Calculated properties

* dissociative electron capture by gaseous CoCl$_{2}$(C$_{2}$H$_{4}$) to form the CoCl$_{2}$⁻ anion and neutral C$_{2}$H$_{4}$: B2GP-PLYP-D3(BJ)//ωB97X-D3(BJ) (remark: not checked against measurements; spin-contaminated) thermochemical onset at 0 K -2.16 eV
* electron ionization of gaseous ZnCl(NH$_{2}$) with neutral loss of ZnCl to leave NH$_{2}$⁺ and 2 free electrons: PBE0-D3(BJ)//ωB97X-D3(BJ) (remark: not checked against measurements) thermochemical onset at 0 K 14.46 eV